Crystal & System & Functional & Remark & Result \\
\hline
the reaction cyclo[C(CH2CH3)(SiI)CHCHCHCH]* → cyclo[C(CH2CH3)(Si)CHCHCHCH]* + I* on Co/Si-terminated CoSi2(110) & - & harmonic transition-state theory on optB88-vdW//rev-vdW-DF2 & the same calculation in rev-vdW-DF2 missed its lab check on barriers & log10 of the forward rate constant in s⁻¹ (200 °C) 7.6; log10 of the forward rate constant in s⁻¹ (300 °C) 8.6; log10 of the forward rate constant in s⁻¹ (400 °C) 9.3; log10 of the backward rate constant in s⁻¹ (300 °C, per site at unit coverages) 6.6 \\
dissociation step *CH2OH → *CH2 + *OH on the (100) facet of Rh & - & harmonic transition-state theory on r2SCAN+rVV10//rev-vdW-DF2 & the same calculation in rev-vdW-DF2 missed its lab check on barriers & log10 of the forward rate constant in s⁻¹ (200 °C) 8.2; log10 of the forward rate constant in s⁻¹ (300 °C) 8.9; log10 of the forward rate constant in s⁻¹ (400 °C) 9.5; log10 of the backward rate constant in s⁻¹ (300 °C, per site at unit coverages) 1.1 \\
HCOOH(a) → HCO(a) + OH(a) on Mo(110) precovered with 1.7 × 10¹⁴ C6H6/cm² & surface cell area 1.75 nm² & harmonic transition-state theory on rev-vdW-DF2 & this method missed its lab check on clean surfaces' barriers & log10 of the forward rate constant in s⁻¹ (200 °C) 12.2; log10 of the forward rate constant in s⁻¹ (300 °C) 12.4; log10 of the forward rate constant in s⁻¹ (400 °C) 12.5; log10 of the backward rate constant in s⁻¹ (300 °C, per site at unit coverages) -0.9 \\
CCHCCC* dissociation into CCHCC* and C* on the Al/Ru-terminated RuAl(110) surface & - & harmonic transition-state theory on optB88-vdW//rev-vdW-DF2 & the same calculation in rev-vdW-DF2 missed its lab check on barriers & log10 of the forward rate constant in s⁻¹ (200 °C) 1.8; log10 of the forward rate constant in s⁻¹ (300 °C) 3.7; log10 of the forward rate constant in s⁻¹ (400 °C) 5.1; log10 of the backward rate constant in s⁻¹ (300 °C, per site at unit coverages) -0.4 \\
the reaction CHCHCH* → C2H2* + CH* on Al-terminated Ni2Al3(10-11) & - & harmonic transition-state theory on rev-vdW-DF2 & this method missed its lab check on barriers; a much lower path may exist & log10 of the forward rate constant in s⁻¹ (200 °C) -2.2; log10 of the forward rate constant in s⁻¹ (300 °C) 0.4; log10 of the forward rate constant in s⁻¹ (400 °C) 2.3; log10 of the backward rate constant in s⁻¹ (300 °C, per site at unit coverages) -6.3 \\
reaction Ir(MeCp)(chd)* → Ir(cyclo[CH2CHCHCHCHCH])(MeCp)* + H* on Ir(211) & chd: 1,3-cyclohexadiene & harmonic transition-state theory on RPBE//rev-vdW-DF2 & an adsorbate's ring lies on the surface, and has nearly left its metal; DFT didn't follow the whole path & log10 of the forward rate constant in s⁻¹ (200 °C) 2.1; log10 of the forward rate constant in s⁻¹ (300 °C) 4.0; log10 of the forward rate constant in s⁻¹ (400 °C) 5.2 \\
CH3N(C)CH2CHCH2(ads) → CH3N(C)CH2CCH2(ads) + H(ads) on the Ni(111) surface & - & harmonic transition-state theory on optB88-vdW//rev-vdW-DF2 & the same calculation in rev-vdW-DF2 missed its lab check on barriers & log10 of the forward rate constant in s⁻¹ (200 °C) 6.3; log10 of the forward rate constant in s⁻¹ (300 °C) 7.5; log10 of the forward rate constant in s⁻¹ (400 °C) 8.4; log10 of the backward rate constant in s⁻¹ (300 °C, per site at unit coverages) 7.9 \\
bond cleavage in CH3CH2I* to yield CH3CHI* and H* on Ru(0001) with an acetylacetonate adlayer of 2.5 ligands nm⁻² & 1.59 nm² cell, acac: acetylacetonate & harmonic transition-state theory on optB88-vdW//rev-vdW-DF2 & the same calculation in rev-vdW-DF2 missed its lab check on clean surfaces' barriers; the barrier may be too high, as the path starts above the reactants' lowest state & log10 of the forward rate constant in s⁻¹ (200 °C) -4.5; log10 of the forward rate constant in s⁻¹ (300 °C) -1.6; log10 of the forward rate constant in s⁻¹ (400 °C) 0.5; log10 of the backward rate constant in s⁻¹ (300 °C, per site at unit coverages) 5.7; log10 of the reaction probability per collision from the gas (300 °C, if the layer doesn't block it) -5.1 \\
decomposition of adsorbed Hf(HCl)NCl to adsorbed HfNCl and adsorbed HCl on Hf/N-terminated HfN(100) & - & harmonic transition-state theory on RPBE//rev-vdW-DF2 & freeing the products takes more than this barrier; a reactant or product has no intact minimum & log10 of the forward rate constant in s⁻¹ (200 °C) 11.0; log10 of the forward rate constant in s⁻¹ (300 °C) 11.4; log10 of the forward rate constant in s⁻¹ (400 °C) 11.6 \\
*AlF3 → *AlF2 + *F on NiAl(100) (Al-terminated) & - & harmonic transition-state theory on rev-vdW-DF2 & this method missed its lab check on barriers & log10 of the forward rate constant in s⁻¹ (200 °C) 8.2; log10 of the forward rate constant in s⁻¹ (300 °C) 9.0; log10 of the forward rate constant in s⁻¹ (400 °C) 9.7; log10 of the backward rate constant in s⁻¹ (300 °C, per site at unit coverages) 9.3; log10 of the reaction probability per collision from the gas (300 °C) 0.0 \\
AlH2Cl* → AlH2* + Cl* on Al/Cu-terminated θ-CuAl2(101) & - & harmonic transition-state theory on RPBE//rev-vdW-DF2 & - & log10 of the forward rate constant in s⁻¹ (200 °C) 9.5; log10 of the forward rate constant in s⁻¹ (300 °C) 10.1; log10 of the forward rate constant in s⁻¹ (400 °C) 10.5; log10 of the backward rate constant in s⁻¹ (300 °C, per site at unit coverages) 11.1; log10 of the reaction probability per collision from the gas (300 °C) 0.0 \\
reaction Sc(Me-amd)Cp2* → Sc(CH3NC(CH3)NCH2)Cp2* + H* on Al/Sc-terminated Al3Sc(111) precovered with 10.3 Sc per nm² & 2.03 nm² cell, Me-amd: N,N'-dimethylacetamidinate & harmonic transition-state theory on optB88-vdW//rev-vdW-DF2 & the same calculation in rev-vdW-DF2 missed its lab check on clean surfaces' barriers; the program warned about an electronic state; an adsorbate's ring lies on the surface, and has nearly left its metal; an adsorbed state may be short-lived; it may split as it lands; may be too fast, as any rise to the separated fragments isn't counted; further bonds break past the saddle & log10 of the forward rate constant in s⁻¹ (200 °C) 11.8; log10 of the forward rate constant in s⁻¹ (300 °C) 12.0; log10 of the forward rate constant in s⁻¹ (400 °C) 12.1 \\
NH3* + F* → NH2* + HF* reaction on the tetragonal polymorph of MoSi2, (110) surface, Mo/Si-terminated & - & harmonic transition-state theory on r2SCAN+rVV10//rev-vdW-DF2 & the same calculation in rev-vdW-DF2 missed its lab check on barriers & log10 of the forward rate constant in s⁻¹ (200 °C, per site at unit coverages) -0.6; log10 of the forward rate constant in s⁻¹ (300 °C, per site at unit coverages) 1.6; log10 of the forward rate constant in s⁻¹ (400 °C, per site at unit coverages) 3.1; log10 of the backward rate constant in s⁻¹ (300 °C, per site at unit coverages) 10.2 \\
the reaction Ti(CH3)(Cp)* → Ti(Cp)* + CH3* on Si/Ti-terminated C54-TiSi2(131) (axes a < b < c) & - & harmonic transition-state theory on RPBE//rev-vdW-DF2 & - & log10 of the forward rate constant in s⁻¹ (200 °C) 2.1; log10 of the forward rate constant in s⁻¹ (300 °C) 4.1; log10 of the forward rate constant in s⁻¹ (400 °C) 5.4; log10 of the backward rate constant in s⁻¹ (300 °C, per site at unit coverages) 8.8 \\
reaction Co(cyclo[CCHCHCHCH])(Cp)* → Co(Cp)* + cyclo[CCHCHCHCH]* on Co/Si-terminated CoSi(100) & - & harmonic transition-state theory on RPBE//rev-vdW-DF2 & an adsorbate's ring lies on the surface, and has nearly left its metal & log10 of the forward rate constant in s⁻¹ (200 °C) 8.5; log10 of the forward rate constant in s⁻¹ (300 °C) 9.3; log10 of the forward rate constant in s⁻¹ (400 °C) 9.9 \\